HSE06 run on rhombohedral lanthanum aluminate (R-3c), Au_{La} defect (remark: spin-orbit coupling matters here, and is left out; less sure for a partly filled d or f shell; r2SCAN misplaces the host's 4f levels; a charge may not be stable; the host's gap may be too narrow) finished: (3-/4-) defect level above the top of the valence band = 5.31 eV, (3-/4-) defect level below the bottom of the conduction band = 0.16 eV
DD-r2SCAN run on wurtzite AlN (P63mc), Ti on Al's site, net spin 1 μB at charge 0 and 2 μB at charge -1 finished: (0/-) defect level above the top of the valence band = 5.35 eV, (0/-) defect level below the bottom of the conduction band = 1.30 eV
dielectric-dependent range-separated hybrid r2SCAN run on in-plane C_Te + V_Te pair in a suspended 2H-MoTe2 monolayer (remark: the defect holds the carrier little better than the perfect sheet does; such values missed their lab check) finished: (-/2-) defect level above the top of the valence band = 1.84 eV, (-/2-) defect level below the bottom of the conduction band = 0.06 eV, CTL (-1/-2) w.r.t. vacuum = -3.56 eV
HISS run on alpha-quartz silica, C_{Si}–Ge_{Si}, net spin moment: 1 μB for charge +1, 0 μB for charge 0 (remark: this method missed its lab check) finished: (+/0) defect level above the top of the valence band = 1.42 eV, (+/0) defect level below the bottom of the conduction band = 7.56 eV
DD-PBE0 on r2SCAN geometries run on Au_i in amorphous Al2O3, cell average, taking the minimum-energy configuration from each cell (remark: not checked against measurements; a learned potential made the glass) finished: (3+/2+) defect level above the top of the valence band = 1.96 eV, (2+/+) defect level above the top of the valence band = 2.09 eV, (+/-) defect level above the top of the valence band = 4.36 eV
HSE06 run on beta-Si3N4 (P63/m), Ge on Si's site next to interstitial H, net spin 0 μB at charge +1 and 1 μB at charge 0 (remark: it has rearranged away from the named sites; one charge is never the lowest (negative U)) finished: (+/0) defect level above the top of the valence band = 3.70 eV, (+/0) defect level below the bottom of the conduction band = 2.07 eV
HSE06 run on HfZrO4 (Pc), Cr on Hf's site, net spin 2 μB at charge 0 and 3 μB at charge -1 finished: (0/-) defect level above the top of the valence band = 1.66 eV, (0/-) defect level below the bottom of the conduction band = 3.96 eV
HSE06 run on Al3InAs4 (P-43m), Au_{In} defect, ordered alloy (remark: spin-orbit coupling matters here, and is left out; less sure for a partly filled d or f shell; a lower state may be missing) finished: (+/0) defect level above the top of the valence band = 0.26 eV, (+/0) defect level below the bottom of the conduction band = 1.89 eV, (0/-) defect level above the top of the valence band = 0.63 eV, (0/-) defect level below the bottom of the conduction band = 1.52 eV
DD-RSH-CAM run on luzonite AlGa3As4, Hf_{Ga} defect, ordered alloy (remark: spin-orbit coupling matters here, and is left out; less sure for a partly filled d or f shell; this method missed its lab check) finished: (+/0) defect level above the top of the valence band = 1.40 eV, (+/0) defect level below the bottom of the conduction band = 0.49 eV
r2SCAN run on MgO (Fm-3m), Ti on Mg's site, net spin 1 μB at charge +1 and 2 μB at charge 0 (remark: this method missed its lab check) finished: (+/0) defect level above the top of the valence band = 4.22 eV, (+/0) defect level below the bottom of the conduction band = 1.47 eV
r2SCAN with HSE06 band edges run on silicon carbodiimide nitride (Si2CN4) (Aea2), Pt_{i} defect (remark: a lower state may be missing; spin-orbit coupling matters here, and is left out; less sure for a partly filled d or f shell; a charge may not be stable; an unsure finite-size correction; the carriers may be the host's own; the host's gap may be too narrow) finished: (2-/3-) defect level above the top of the valence band = 5.67 eV, (2-/3-) defect level below the bottom of the conduction band = 0.10 eV
HSE06 run on YAl3N4 (Cm), interstitial B, an ordered alloy (remark: a lower state may be missing; a charge may not be stable; the host's gap may be too narrow; this method missed its lab check) finished: (2+/+) defect level above the top of the valence band = 2.62 eV, (2+/+) defect level below the bottom of the conduction band = 1.11 eV
HSE06 run on monoclinic zirconia (P2_1/c), N_{i} defect, net spin moment: 1 μB for charge -2, 0 μB for charge -3 (remark: one charge is never the lowest (negative U)) finished: (2-/3-) defect level above the top of the valence band = 2.91 eV, (2-/3-) defect level below the bottom of the conduction band = 2.38 eV
G0W0 from r2SCAN + r2SCAN+rVV10 relaxation energies run on wurtzite cadmium selenide (P6_3mc), Bi_{Se} defect (remark: spin-orbit coupling matters here, and is left out; not converged with the cell's size; not checked against measurements) finished: (0/-) defect level above the top of the valence band = 1.23 eV
HSE06 run on HfSiO4 (I41/amd), Pb on Hf's site (remark: spin-orbit coupling matters here, and is left out; a charge may not be stable; the host's gap may be too narrow) finished: (0/-) defect level above the top of the valence band = 3.65 eV, (0/-) defect level below the bottom of the conduction band = 3.60 eV, (-/2-) defect level above the top of the valence band = 3.73 eV, (-/2-) defect level below the bottom of the conduction band = 3.52 eV
r2SCAN run on 4H-SiC (P63mc), Al on Si's site next to vanadium (V, which isn't a vacancy) on Si's site, in its lowest form at each charge (remark: the pair may not be bound; not checked against measurements) finished: (-/2-) defect level above the top of the valence band = 2.34 eV, dε(-1/-2)/dP, referenced to the VBM = 15 meV/GPa, d(EC − ET)/dp, -1/-2 level = -13 meV/GPa
r2SCAN with HSE06 band edges + a hydrogenic model with r2SCAN's band mass run on ZnMgO2 (Pmc2_1), Er_{Zn} defect, ordered alloy (remark: the host's gap may be too narrow; this method missed its lab check; 4f levels left out) finished: (+/0) defect level above the top of the valence band = 3.78 eV, (+/0) defect level below the bottom of the conduction band = 0.08 eV
HSE06 run on corundum (alumina), Ca_{Al}–Si_{Al}, lowest formation energy configuration for each q (remark: its two charges lie on unlike sites or axes; not checked against measurements) finished: (0/2-) defect level above the top of the valence band = 7.37 eV, dε(0/-2)/dP, referenced to the VBM = 42 meV/GPa, d(EC − ET)/dp, 0/-2 level = 9 meV/GPa
r2SCAN+rVV10 + spin-orbit coupling run on extra Ni atom on the surface of free-standing puckered monolayer SnS (remark: the same atoms are lower as another defect; such values missed their lab check) finished: (+/0) defect level above the top of the valence band = 0.50 eV, (+/0) defect level below the bottom of the conduction band = 1.29 eV, CTL (+1/0) w.r.t. vacuum = -4.47 eV
r2SCAN run on zinc blende gallium arsenide (F-43m), C_{i} defect, net spin moment: 2 μB for charge 0, 1 μB for charge -1 (remark: the spin is unsure; this method missed its lab check) finished: (0/-) defect level above the top of the valence band = 0.83 eV, (0/-) defect level below the bottom of the conduction band = 0.13 eV
HSE06 run on zinc-blende ZnSe (F-43m), Se on Zn's site, net spin 1 μB at charge +1 and 0 μB at charge 0 finished: (+/0) defect level above the top of the valence band = 0.55 eV, (+/0) defect level below the bottom of the conduction band = 1.87 eV
HISS run on alpha-germanium, P_{Ge}–P_{Ge}, net spin moment: 1 μB for charge +1, 0 μB for charge 0 (remark: the pair isn't bound at some charges; this method missed its lab check) finished: (+/0) defect level above the top of the valence band = 0.49 eV, (+/0) defect level below the bottom of the conduction band = 0.57 eV
DD-r2SCAN run on 3C-gallium phosphide, Ir_{Ga} defect, net spin moment: 0 μB for charge +2, 1 μB for charge +1 finished: (2+/+) defect level above the top of the valence band = 0.25 eV, (2+/+) defect level below the bottom of the conduction band = 2.11 eV
HSE06 run on tetragonal perovskite barium titanate, Ce_{Ba} defect (remark: the perfect host is probably unstable at 0 K; less sure for a partly filled d or f shell; the host's gap is unsure; not checked against measurements) finished: (2+/+) defect level above the top of the valence band = 1.56 eV, (2+/+) defect level below the bottom of the conduction band = 1.78 eV
HSE06 run on diamond cubic Si (Fd-3m), Pt on Si's site next to Te on Si's site, in its lowest form at each charge finished: (2+/+) defect level above the top of the valence band = 0.27 eV, dε(+2/+1)/dP, referenced to the VBM = 0 meV/GPa, d(EC − ET)/dp, +2/+1 level = -18 meV/GPa
HISS run on zinc-blende InP (F-43m), Ge on P's site, net spin 1 μB at charge 0 and 0 μB at charge -1 (remark: this method missed its lab check) finished: (0/-) defect level above the top of the valence band = 0.38 eV, (0/-) defect level below the bottom of the conduction band = 1.35 eV; vs measured: InP (F-43m): defect level above the valence band 210 meV (for Ge, acceptor, P site); InP (zincblende, F-43m): defect level above the valence band 210 meV (for Ge, deep acceptor)
r2SCAN+rVV10 run on Ag_Mo in free-standing monolayer 2H-MoSe2 (remark: such values missed their lab check) finished: (-/2-) defect level above the top of the valence band = 1.99 eV, (-/2-) defect level below the bottom of the conduction band = -0.42 eV, CTL (-1/-2) w.r.t. vacuum = -3.59 eV
rev-vdW-DF2 run on Mg_S in free-standing monolayer 2H-MoS2 (remark: such values missed their lab check) finished: (2+/+) defect level above the top of the valence band = -0.53 eV, (2+/+) defect level below the bottom of the conduction band = 2.26 eV, CTL (+2/+1) w.r.t. vacuum = -6.69 eV, (+/0) defect level above the top of the valence band = 0.46 eV, (+/0) defect level below the bottom of the conduction band = 1.26 eV, CTL (+1/0) w.r.t. vacuum = -5.70 eV
G0W0 from r2SCAN + r2SCAN relaxation energies run on C-type yttrium oxide, Ni_{i} defect (remark: a lower state may be missing; less sure for a partly filled d or f shell; the carriers may be the host's own; a charge may not be stable; the host's gap may be too narrow; not converged with the cell's size; not checked against measurements) finished: (0/-) defect level above the top of the valence band = 5.70 eV
HSE06 run on Al7BN8 (Cm), Cr on Al's site, an ordered alloy, on the 4b site with 4 N neighbours at a mean 1.90 Å (remark: less sure for a partly filled d or f shell; the host's gap may be too narrow; this method missed its lab check) finished: (-/2-) defect level above the top of the valence band = 4.48 eV, (-/2-) defect level below the bottom of the conduction band = 0.57 eV
G0W0 from r2SCAN + r2SCAN relaxation energies run on dysprosium oxide (Dy2O3) (Ia-3), Be_{Dy} defect, Wyckoff 8a site, 6-fold coordinated by O, mean neighbour distance 2.28 Å (remark: the host's gap may be too narrow; the carriers probably lie mostly on the host's atoms; not converged with the cell's size; not checked against measurements; 4f levels left out) finished: (3+/2+) defect level above the top of the valence band = 1.11 eV
dielectric-dependent range-separated hybrid r2SCAN run on CH group replacing one S atom in a suspended 1T-ZrS2 monolayer (remark: the defect holds the carrier little better than the perfect sheet does; such values missed their lab check) finished: (2+/+) defect level above the top of the valence band = 0.04 eV, (2+/+) defect level below the bottom of the conduction band = 2.82 eV, CTL (+2/+1) w.r.t. vacuum = -7.46 eV